Calculated properties

With PBE+D3(BJ)+SOC, we obtain for a sheet of Sb2SeTe2 (R3m) (1 layer) (remark: doubtful) an electron affinity of 4.80 eV.
With r2SCAN+D4, we obtain for a Ga_Al center (site 1 of 2) in In5Al2P7 (Cm) (1 in 6) (remark: doubtful: it includes the strain energy of another functional's geometry) a substitution energy of 0.49 eV.
Calculations on a (010)-oriented surface of ordered CuIn0.5Al0.5O2 (C2/m) (4.6 Å film) with GGA-PBE yield an ionization energy of 4.75 eV.
With optB88-vdW, we obtain for TaMoS3Se (P3m1) a density of states within about 0.4 eV of the Fermi level of 0.360 states/eV per atom.